1. InMe3 adsorbed on Ge(111), with one H on each top Ge atom, coverage 0.80 per nm², intact: r2SCAN+rVV10 (remark: at best metastable, as a reacted form is lower in r2SCAN+rVV10) shortest bond length between an In atom of the adsorbate and an H atom of the surface 2.24 angstrom